compound  system  theory  remark  result
cleavage of Al(CH3O)I* into Al(CH3O)* + I* on a D0₂₃ ZrAl3(110) slab terminated by Al  -  optB88-vdW//rev-vdW-DF2  the same calculation in rev-vdW-DF2 missed its lab check  E_a from the adsorbed reactant 0.46 eV
fluorine loss from adsorbed SiF4 (SiF4* → SiF3* + F*) on the Si/Ti-terminated C54-TiSi2(131) slab with bulk axes a < b < c  -  rev-vdW-DF2  this method missed its lab check; DFT didn't follow the whole path  E_a from the adsorbed reactant 0.19 eV; energy of the activated complex relative to the reactant in the gas phase -0.32 eV
the reaction Ru(cymene)(tmm)* → Ru(cyclo[C(C(CH3)2)CHCHC(CH3)CHCH])(tmm)* + H* on Ru(0001) precovered with 5.0 O per nm²  1.59 nm² cell, cymene: p-cymene, tmm: trimethylenemethane  RPBE//rev-vdW-DF2  the reactant is unbound in this method, so this means little  E_a from the adsorbed reactant 0.82 eV
reaction dmap* → CH3N(CH3)CH2C(CH3)O* + H* on Al-terminated Ni2Al3(10-11)  dmap: 1-dimethylamino-2-propoxide  optB88-vdW//rev-vdW-DF2  the same calculation in rev-vdW-DF2 missed its lab check; the barrier may be too low, as DFT didn't follow the whole path  E_a from the adsorbed reactant 1.59 eV
dissociation of Mo(NH)(PF3)4* into Mo(PF3)4* and NH* on Mo/N-terminated β-Mo2N(001)  -  RPBE//rev-vdW-DF2  a bond is so stretched that an adsorbate may be little more than its pieces; further bonds break past the saddle  E_a from the adsorbed reactant 0.43 eV
the reaction CH2CNCCH2* → CH2CNCCH* + H* on Co/Si-terminated CoSi2(110)  -  RPBE//rev-vdW-DF2  -  E_a from the adsorbed reactant 1.04 eV
reaction Rh(CH2CHCHCH2)(Cp)* → Rh(CH2CHCHCH2)* + (Cp)* on Rh(111) precovered with 7.6 CO per nm²  1.57 nm² cell  rev-vdW-DF2  this method missed its lab check on clean surfaces' barriers; an adsorbate's ring lies on the surface, and has nearly left its metal  E_a from the adsorbed reactant 0.12 eV
dissociation of adsorbed RhCl3 into adsorbed RhCl2 and Cl on CH3CH(CH2)CH3-precovered Al/Rh-terminated RhAl(110) (3.0 CH3CH(CH2)CH3/nm²)  1.01 nm² cell  optB88-vdW//rev-vdW-DF2  the same calculation in rev-vdW-DF2 missed its lab check on clean surfaces' barriers; the layer rearranges into a higher form than its reference, and a lower one may exist; an adsorbed state may be short-lived; it may split as it lands  E_a from the adsorbed reactant 0.19 eV
the reaction MoCp(NO)* → Mo(NO)* + (Cp)* on Mo(111)  -  r2SCAN+rVV10//rev-vdW-DF2  the same calculation in rev-vdW-DF2 missed its lab check  E_a from the adsorbed reactant 0.59 eV
reaction MoH* → Mo* + H* on Mo/Si-terminated tetragonal MoSi2(110)  -  optB88-vdW//rev-vdW-DF2  the same calculation in rev-vdW-DF2 missed its lab check  E_a from the adsorbed reactant 0.33 eV
surface reaction CH3N(CH3)CHC(CH2)O_ads → CH3N(CH2)CHC(CH2)O_ads + H_ads on NiSi(010) terminated by both Ni and Si atoms (axis convention b < a < c)  -  optB88-vdW//rev-vdW-DF2  the same calculation in rev-vdW-DF2 missed its lab check  E_a from the adsorbed reactant 1.23 eV
reaction cyclo[C(CH2CH3)CH2CH2CHCH]* → EtCpH* + H* on Al/Ru-terminated RuAl(110)  EtCpH: 1-ethylcyclopentadiene  optB88-vdW//rev-vdW-DF2  the same calculation in rev-vdW-DF2 missed its lab check  E_a from the adsorbed reactant 0.27 eV
the reaction cyclo[C(CH2CH3)(O)CHCHCHCH]* → cyclo[C(CH2CH3)(O)CHCCHCH]* + H* on Ir(100)  -  rev-vdW-DF2  this method missed its lab check  E_a from the adsorbed reactant 0.88 eV
reaction Sc(acac)3* → Sc(CH3C(O)CHC(CH2)O)(acac)2* + H* on Al/Sc-terminated Al3Sc(111) precovered with 3.4 C2H5 per nm²  2.03 nm² cell, acac: acetylacetonate  optB88-vdW//rev-vdW-DF2  the same calculation in rev-vdW-DF2 missed its lab check on clean surfaces' barriers; the layer rearranges into a higher form than its reference, and a lower one may exist  E_a from the adsorbed reactant 1.09 eV
CO2* dissociation to CO* + O* on the HfN(100) surface exposing both Hf and N  -  optB88-vdW//rev-vdW-DF2  the same calculation in rev-vdW-DF2 missed its lab check  E_a from the adsorbed reactant 0.25 eV; energy of the activated complex relative to the reactant in the gas phase -1.58 eV
dissociation of adsorbed Ti(CH3) into adsorbed Ti and adsorbed CH3 on the mixed Si/Ti-terminated Ti5Si3(0001) surface  -  rev-vdW-DF2  this method missed its lab check; the program warned about an electronic state  E_a from the adsorbed reactant 0.66 eV